solid Ni(C13H14) (C13H14 has SMILES c1c[cH-]c(CCCc2ccc[cH-]2)c1) (molecular crystal, space group P21/c, 4 formula units per primitive cell) was studied in rev-vdW-DF2, where its mean Ni-C bond length equals 2.167 Å, its shortest intermolecular C-H contact equals 2.62 Å, its shortest intermolecular H-H contact equals 2.20 Å, its shortest intermolecular C-C contact equals 3.61 Å and its shortest intermolecular Ni-C contact equals 4.14 Å.